Calculated properties

1. SrLaMg4 (space group F-43m): r²SCAN unscreened plasma frequency 2.95 eV, rms band velocity at the Fermi level 4.01 ×10⁵ m/s, resistivity–mean free path product (ρλ) 23.6 ×10⁻¹⁶ Ω m²
2. Al2 Ba1 In2 (space group I4/mmm): r²SCAN unscreened plasma frequency 3.95 eV, rms band velocity at the Fermi level 8.93 ×10⁵ m/s, resistivity–mean free path product (ρλ) 29.7 ×10⁻¹⁶ Ω m², smallest principal plasma frequency 2.44 eV, maximum Drude plasma frequency 4.52 eV, electrical resistivity times electron mean free path (ρ·λ) for transport along the best axis 23.5 ×10⁻¹⁶ Ω m²
3. Cu3 Ni2 Y1 (space group P6/mmm): r²SCAN unscreened plasma frequency 4.14 eV, rms band velocity at the Fermi level 5.15 ×10⁵ m/s, resistivity–mean free path product (ρλ) 16.6 ×10⁻¹⁶ Ω m², smallest principal plasma frequency 4.04 eV, maximum Drude plasma frequency 4.33 eV, electrical resistivity times electron mean free path (ρ·λ) for transport along the best axis 14.3 ×10⁻¹⁶ Ω m²
4. Ru2 Sc4 Sn1 Zn1 (space group R-3m): r²SCAN unscreened plasma frequency 3.61 eV, rms band velocity at the Fermi level 4.61 ×10⁵ m/s, resistivity–mean free path product (ρλ) 17.9 ×10⁻¹⁶ Ω m², smallest principal plasma frequency 3.54 eV, maximum Drude plasma frequency 3.73 eV, electrical resistivity times electron mean free path (ρ·λ) for transport along the best axis 17.8 ×10⁻¹⁶ Ω m²